Sc2GeTe4 [C2/m] / r²SCAN+rVV10 / V/N: 29.5 Å³/atom